{"formula": "hcp Tl", "case": "cell and coordinates from the r²SCAN meta-GGA", "xc": "LAK", "a-axis ρ₀λ figure of merit in the constant-mean-free-path approximation [×10⁻¹⁶ Ω m²]": 13.4, "ρλ along the c axis at constant λ [×10⁻¹⁶ Ω m²]": 8.89, "ρλ (constant λ, from direction-averaged σ) [×10⁻¹⁶ Ω m²]": 11.5}
{"formula": "OH adsorbed on GaN(0001), with OH on three in four of the top Ga atoms and H2O on the rest", "case": "coverage 0.95 × 10¹⁴ cm⁻², molecular state", "xc": "RPBE-D3//r2SCAN+rVV10", "remark": "not checked against measurements; a self-trapped state could be lower; the gap nearly closes, so it's sensitive to the cell and method; the slab has an unscreened polarization field; the surface is metastable, as it has a lower form; at best metastable, as a reacted form is lower in r2SCAN+rVV10; a bond of the surface opens", "energy of adsorption, negative when adsorption is favorable [eV]": -0.51}
{"formula": "(01-12) facet of InF3", "case": "reaction In(TMEDA)* + 3 F* → In vacancy + InF3(TMEDA)(g) (TMEDA = tetramethylethylenediamine) at a top In atom (originally bonded to 6 F), 1.17 nm² slab cell", "xc": "rev-vdW-DF2//r2SCAN+rVV10", "remark": "not checked against measurements", "etch product desorption energy [eV]": 4.14}
{"formula": "bare W(110) vs. a-SiO2 (4.1 OH/nm²)", "case": "initial uptake of triethylaluminium after the inhibitor aniline (100 Pa; a layer with a one-molecule gap in each cell wherever it stays), precursor supplied at 10 Pa", "xc": "transition-state theory on rev-vdW-DF2//r2SCAN+rVV10 (no better than guessing on published processes)", "remark": "this method missed its lab check on sticking probabilities; first steps on ideal surfaces, not a film's selectivity; one patch of a glass that a learned potential made; the slab has a lower form; this approach missed its lab check on selectivity; uptake on W(110) may be too high", "log10(R_W(110)/R_SiO2) for uptake at 150 °C": 0.0, "log10(R_W(110)/R_SiO2) for uptake at 250 °C": 0.0, "log10(R_W(110)/R_SiO2) for uptake at 350 °C": 0.1}
{"formula": "SiO2 (amorphous, surface OH: 4.1 nm⁻²)", "case": "band of the rock of CH3 bonded to Si (the highest in wavenumber of 3 such; 2 modes per cell) at the reacting site after the step O-H* + O-SiMe2(NMe2)* → (O)2SiMe2* + HNMe2 (earlier: SiMe2(NMe2)2 binds at O-H and loses NMe2 as HNMe2), 1.5 nm² per periodic cell", "xc": "r2SCAN+rVV10", "remark": "one small patch, and a learned potential made the glass; the product may have lower forms", "contribution of the assigned motion to the band [%]": 53}
{"formula": "HCOOH* → HCO* + OH* on Mo(110) precovered with 10.7 O atoms/nm²", "case": "slab cell with a surface area of 1.12 nm²", "xc": "harmonic transition-state theory on rev-vdW-DF2", "remark": "this method missed its lab check on clean surfaces' barriers; the layer has a lower arrangement that the search missed; the barrier may be far too high, as the path may not begin at the reactant's lowest pose; counts from the reactant's rearranged layer; the top may be too high, as its layer is in a higher form than the reactant's; any barrier to entering the layer is left out", "common logarithm of the reaction probability per surface collision from the gas phase at 300 °C, layer blocking not included": -2.4}
{"formula": "CaCu2Ge2", "sg": "No. 139", "case": "(001)-oriented single crystal, current in the (001) plane at 90° to [100], completely diffuse boundary scattering at the surfaces", "xc": "r2SCAN + a Boltzmann size-effect model", "remark": "not checked against measurements; its bulk resistivity comes from a calculation that missed its lab check", "electrical resistivity at T = 295 K for a square cross-section interconnect line with 5 nm width [μΩ cm]": 43.0, "electrical resistivity at T = 295 K for a square cross-section interconnect line with 10 nm width [μΩ cm]": 27.0, "electrical resistivity at T = 295 K for a square cross-section interconnect line with 20 nm width [μΩ cm]": 19.0}
{"formula": "gaseous GaH3(OH2)⁻", "case": "doublet, in loosely held pieces, anion of: aquatrihydridogallium", "xc": "ωB97X-D3(BJ)", "Hirshfeld charge on Ga [e]": -0.25, "Hirshfeld atomic spin population of gallium": 0.83}
{"formula": "a-InGaZnO4 at a low density of 5.53 g/cm³", "case": "O atom (bonded to 1 Ga and 2 Zn; 3.98 Å from the defect) at an O vacancy holding two H (charge +2; as one H on metal and a hydroxyl; the missing O was bonded to 1 Ga and 2 Zn; nearest metals Ga at 2.1 Å, Zn at 2.2 Å, Zn at 2.5 Å, Zn at 3.3 Å and Ga at 3.9 Å)", "xc": "r2SCAN", "remark": "such values missed their lab check; a learned potential made the glass; the sign means little, as η is near 1", "C_Q (e²qQ/h) of ¹⁷O [MHz]": 4.93, "quadrupole asymmetry parameter η": 0.91}
{"formula": "beta-Si3N4", "case": "Sc substituting for Si, q = -1, n_def = 1 × 10²⁰ cm⁻³, no scattering by free carriers", "xc": "PBEsol (partly with r2SCAN force constants) + T-matrix and Boltzmann transport", "remark": "the same calculation in r2SCAN missed its lab check on dopants that give free carriers; the defect's scattering is probably a little low; this method makes the pure crystal's conductivity far too high", "⟨τ_ph-def⁻¹⟩ at 2 THz (IFC perturbation only) [ns⁻¹]": 2.0, "⟨τ_ph-def⁻¹⟩ at 3 THz (IFC perturbation only) [ns⁻¹]": 20, "⟨τ_ph-def⁻¹⟩ at 4 THz (IFC perturbation only) [ns⁻¹]": 46, "⟨τ_ph-def⁻¹⟩ at 6 THz (IFC perturbation only) [ns⁻¹]": 200, "⟨τ_ph-def⁻¹⟩ at 8 THz (IFC perturbation only) [ns⁻¹]": 160, "⟨τ_ph-def⁻¹⟩ at 12 THz (IFC perturbation only) [ns⁻¹]": 94}
{"formula": "otherwise H-covered Ge(001)-2×1", "case": "reaction H2S(g) → SH* + H* (dissociative adsorption) at the two atoms of one dimer (bare Ge and bare Ge), 2.56 nm² cell", "xc": "transition-state theory on HSE06-D3(BJ)//r2SCAN+rVV10 with a ωB97M-V cluster correction", "remark": "r2SCAN+rVV10 missed its lab check on barriers", "common logarithm of the barrier-crossing frequency per free site, in s⁻¹, from the gas at 1 Torr and 300 °C": 3.8, "common logarithm of the barrier-crossing frequency per free site, in s⁻¹, from the gas at 1 Torr and 400 °C": 3.6, "common logarithm of the barrier-crossing frequency per free site, in s⁻¹, from the gas at 1 Torr and 500 °C": 3.4, "lg(k/s⁻¹), adsorbed state → TS, at 300 °C": 8.3, "lg(k/s⁻¹), adsorbed state → TS, at 400 °C": 8.8, "lg(k/s⁻¹), adsorbed state → TS, at 500 °C": 9.2}
{"formula": "H_i defect in amorphous In-Ga oxide, cation ratio In:Ga = 1:5", "case": "180-atom supercell, sample 3", "xc": "HISS + transition-state theory with r2SCAN prefactors", "remark": "a learned potential made the glass; the activation energy is too high, to judge by measurements; the highest saddle's energy is only estimated", "E_a of defect diffusion in charge state +1, 100–400 °C [eV]": 1.81, "log₁₀(D₀ / cm² s⁻¹) for charge state +1, 100–400 °C": -0.1}
{"formula": "amorphous In-Ga oxide (In:Ga = 1:1)", "case": "O atom (of a hydroxyl; neighbours Ga at 1.89 Å (which has 4 O), In at 2.28 Å (6 O); H at 0.971 Å; 0.97 Å from the defect) at an O vacancy holding two H (charge +2; as one H on metal and a hydroxyl; the missing O was bonded to 1 In and 2 Ga; nearest metals Ga at 1.8 Å, Ga at 1.9 Å, In at 2.4 Å, Ga at 3.4 Å and In at 3.8 Å)", "xc": "r2SCAN", "remark": "not checked against measurements; a learned potential made the glass; without the cell's charged background, about 0.2 eV higher per unit of positive charge; with the core hole its sign may differ", "O 1s BE shift (initial state only) vs. mean O BE of the defect-free film [eV]": 0.59, "O 1s binding energy shift in the initial-state approximation, relative to the same atom without the defect [eV]": 0.40}
{"formula": "amorphous indium gallium zinc oxide with an atomic ratio of In:Ga:Zn = 1:1:2", "case": "O atom (bonded to 1 Ga and 3 Zn; 2.79 Å from the defect) at an O vacancy holding two H (charge +2; as one H on metal and a hydroxyl; the missing O was bonded to 1 In, 1 Ga and 2 Zn; nearest metals In at 2.0 Å, Zn at 2.2 Å, Zn at 2.4 Å, Ga at 2.6 Å and Zn at 3.5 Å)", "xc": "HSE06 on r2SCAN geometries", "remark": "such values missed their lab check; a learned potential made the glass; includes a lasting rearrangement of the glass; the sign means little, as η is near 1", "C_Q (e²qQ/h) of ¹⁷O [MHz]": -3.35}
{"formula": "Si", "sg": "No. 227", "case": "Ge_Si at the extrinsic Frank partial, Burgers vector 1/3⟨111⟩, line along ⟨110⟩, fault plane (111), core structure: 5/7 ring, with every atom fourfold, one defect per 15.4 Å of line", "xc": "HSE06 on r2SCAN geometries", "remark": "the same calculation in r2SCAN missed its lab check", "binding energy to the dislocation (positive = attractive) at a Fermi level 0.19 eV above the VBM [eV]": 0.14, "binding energy to the dislocation (positive = attractive) at a Fermi level 0.8 eV above the VBM [eV]": 0.14}
{"formula": "electron-induced fragmentation of a free W(NH3) molecule into a singly charged tungsten cation, neutral NH3 and 2 outgoing electrons", "xc": "ωB97M-V//ωB97X-D3(BJ)", "remark": "not checked against measurements", "thermochemical onset at 0 K [eV]": 8.75}